{"formula": "Ba3Si6O6(CN2)3N4", "sg": "P1, No. 1", "xc": "PBE0", "theoretical VBM–CBM gap [eV]": 6.4}
{"formula": "Ta3VC4", "sg": "Cmmm, No. 65", "xc": "r2SCAN meta-GGA", "largest atomic magnetic moment [μB]": 1.05, "magnetization [T]": 0.00, "magnitude of the spin polarisation P at the Fermi energy [%]": 0.00, "min(E_non-FM) − EFM [meV per magnetic atom]": -45}
{"formula": "Sm3ThP4", "sg": "Cmmm, No. 65", "xc": "r2SCAN meta-GGA", "density [g/cm³]": 6.78, "energy above the convex hull of competing phases [meV/atom]": 0, "density of states at the Fermi energy [per eV per atom]": 0.22}
{"formula": "TiSe", "sg": "R-3m, No. 166", "xc": "r2SCAN meta-GGA", "B0 [GPa]": 113}
{"formula": "CaPo", "sg": "Fm-3m, No. 225", "case": "temperature: 300, bands: hse06, carriers: electrons, doping: 19", "xc": "strained cells' levels (r2SCAN, without spin-orbit coupling)", "electron DP constant [eV]": 3.1}
{"formula": "LuCuZnAs2", "sg": "Pnma, No. 62", "xc": "r2SCAN meta-GGA", "formation energy [eV/atom]": -0.6}
{"formula": "BaCdGaF7", "sg": "C2/c, No. 15", "case": "temperature: 300", "xc": "Boltzmann equation in the hybrid HSE06", "HSE06-BTE average phonon linewidth normalized by frequency at room temperature [%]": 9.48}
{"formula": "CsPt9CuSiAs2", "sg": "Amm2, No. 38", "xc": "r2SCAN meta-GGA", "phonon-limited resistivity along the most conductive direction at room temperature [μΩ cm]": 41.67}